La_Ti defect in an a-HfO₂/a-SiO₂ stack between TiN(001) electrodes with 1.7 surplus O/nm², 0.6 Å from the electrode's outer plane at interface 1 (with the amorphous HfO₂), at a site bonded to 5 N + 1 O, 8.6×10¹³ per cm² | PBEsol (remark: one site in one model; only its sign was checked against measurements) | shift of the electron barrier (positive if the effective work function rises) -0.07 eV
H interstitial in an electrode/dielectric/electrode stack of (010)-oriented monoclinic HfO₂ between Mo(110), defect in the m-HfO₂ layer, 3.5 Å away from the electrode's terminating plane at interface 1, at a density of 9.4 × 10¹³ cm⁻² | LAK (remark: one site in one model; the defect moves or rebonds away from this site; only its sign was checked against measurements) | shift of the electron barrier (positive if the effective work function rises) -0.09 eV
La on Ru's site in a stack of amorphous Al2O3 between Ru(0001) electrodes, in the electrode's outer plane at interface 1, at a site bonded to 1 O + 9 Ru, 10.5×10¹³ per cm² | LAK (remark: one site in one model; only its sign was checked against measurements) | shift of the electron barrier (positive if the effective work function rises) 0.16 eV